1. wurtzite AlN, Y–vacancy defect pair (Y_{Al}–V_{Al}), charge -3, atom: N with 3 Al at 1.77 to 2.13 Å and 1 Y at 2.08 Å, 2.1 Å from the defect: PBEsol ΔSCF on r2SCAN geometries (remark: such values missed their lab check) EB(N 1s) − EB(N 1s, perfect crystal) -2.84 eV
2. TiN(001)/monoclinic HfO2(010)/TiN(001) capacitor, N atom (bonded to 1 N at 1.40 Å and 4 Ti at 1.99 to 2.15 Å; 2.4 Å from the defect's centre; 0.4 Å into the electrode from the electrode's outer plane) at interstitial F (2.3 Å into the electrode from the electrode's outer plane) in a stack: r2SCAN ΔSCF (remark: atoms' shifts narrowly missed their lab check; one small model of the interface; the stack has a lower, rebuilt form; includes a wider rearrangement of the stack; atoms move off their sites) ΔBE (N 1s, same atom, with defect minus without) 1.02 eV
3. beta-Ga2O3 (C2/m), N on O's site next to interstitial Li, charge 0, on the O site with 4 Ga at 1.87 to 2.07 Å, atom: N with 4 Ga at 1.86 to 1.98 Å, part of the defect: r2SCAN ΔSCF (remark: such values missed their lab check) N 1s XPS chemical shift vs. N on the O site (q = -1) 0.56 eV, initial-state term of ΔEB(N 1s) (reference: N on the O site, defect charge -1) 0.54 eV, core-hole screening contribution to the N 1s binding-energy shift with respect to substitutional N_O with charge -1 0.02 eV
4. pseudomorphic Al0.25Ga0.75N on GaN(0001), N atom (bonded to 4 Ga at 1.91 to 1.97 Å; 2.6 Å from the defect's centre; 1.6 Å into the GaN from the interface at the Ga face (0001) of GaN) at an N vacancy with added F (charge 0; 2.2 Å into the GaN from the interface at the Ga face (0001) of GaN) in a stack: PBEsol ΔSCF on HSE06 geometries (remark: atoms' shifts narrowly missed their lab check; one small model of the interface; the alloy is an ordered stand-in) ΔBE (N 1s, same atom, with defect minus without) 0.00 eV, contribution of initial-state effects to the nitrogen 1s XPS shift compared with the same atom without the defect -0.04 eV, N 1s ΔBE, final-state part (with defect minus without, same atom) 0.04 eV
5. bare Si(100), with buckled dimers (p(2×2)), N atom (bonded to C and Ta) of intact adsorbed Ta(NtBu)(NEt2)3, coverage 0.42 per nm²: HSE06 ΔSCF on r2SCAN+rVV10 geometries (remark: not checked against measurements; at best metastable, as a reacted form is lower) core-level N 1s binding-energy shift (relative to N bonded to C and Ta in gaseous Ta(NtBu)(NEt2)3) 0.76 eV
6. amorphous InGaZnO4 bearing 6.9 OH groups per square nanometer, N atom (bonded to 2 C and Hf, and to Ga of the surface) of intact adsorbed HfCp(NMe2)3, coverage 0.86 per nm²: r2SCAN ΔSCF on r2SCAN+rVV10 geometries (remark: not checked against measurements; one small patch, and a learned potential made the glass; the surface is metastable, as it has a lower form) nitrogen 1s core-electron binding-energy shift relative to N bonded to 2 C and Hf in gaseous HfCp(NMe2)3, averaged over 3 such atoms 0.40 eV, initial-state N 1s chemical shift relative to N bonded to 2 C and Hf in gaseous HfCp(NMe2)3, averaged over 3 such sites 1.30 eV, screening contribution to the N 1s binding-energy shift relative to N bonded to 2 C and Hf in cyclopentadienyltris(dimethylamido)hafnium vapour, averaged over 3 such atoms -0.90 eV
7. bare β-Si3N4(0001), N atom (bonded to 2 C and Hf, and to Si of the surface; one of 3 alike) of intact adsorbed Hf(NEtMe)4, coverage 0.67 per nm²: r2SCAN ΔSCF on r2SCAN+rVV10 geometries (remark: not checked against measurements; the surface is metastable, as it has a lower form; partly dissociated, with a bond stretched by over 18%) XPS chemical shift of N 1s referenced to N bonded to 2 C and one Hf in TEMAHf vapor 1.78 eV, initial-state N 1s binding energy shift with respect to N bound to 2 C and Hf in gaseous TEMAH 2.76 eV, relaxation contribution to the N 1s chemical shift, referenced to N bonded to 2 C and one Hf in the free Hf(NEtMe)4 molecule -0.98 eV
8. ordered Hf0.5Zr0.5O2 (Pc), N–Ta defect pair (N_{O}–Ta_{Hf}), polar orthorhombic phase, Hf and Zr in alternate (001) planes, charge 0, on the O site with 2 Hf at 2.13 to 2.25 Å and 2 Zr at 2.13 to 2.26 Å, atom: N with 1 Ta at 1.97 Å, 2 Zr at 2.12 to 2.23 Å, 1 Hf at 2.25 Å and 2 O at 2.50 to 2.51 Å, part of the defect: r2SCAN ΔSCF (remark: such values missed their lab check) N 1s XPS chemical shift vs. N on the O site (q = -1) 0.55 eV, initial-state term of ΔEB(N 1s) (reference: N on the O site, defect charge -1) 0.60 eV, core-hole screening contribution to the N 1s binding-energy shift with respect to substitutional N_O with charge -1 -0.05 eV